First-principles data

DFT (r2SCAN) run on tetragonal MoSi2 [I4/mmm], cleavage along a (001) plane doped with Al at Mo sites, C11b, Al areal density 2.44 atoms/nm², i.e. 1 per 4 primitive cells of the cleavage plane, no net charge, cleavage between layers separated by 1.33 Å, symmetric Si termination (remark: not checked against measurements) finished: change in the relaxed work of separation per Al atom (its segregation energy from the crystal to the new surface, negative if it embrittles) = -1.79 eV, relative change in the relaxed work of separation (from the pure crystal's) = -14.2 %, relaxed work of separation (both faces together) = 4.23 J/m²
DFT (r2SCAN) run on hexagonal Ru [P63/mmc], cleavage along a (0001) plane doped with Al at Ru sites, Γ_Al = 5.26 nm⁻² (1 per 3 primitive 2D cells), cell charge q = 0, cleaved between atomic planes spaced by 2.13 Å (remark: this method missed its lab check) finished: change in the relaxed work of separation per Al atom (its segregation energy from the crystal to the new surface, negative if it embrittles) = -1.05 eV, relative change in the relaxed work of separation (from the pure crystal's) = -15.5 %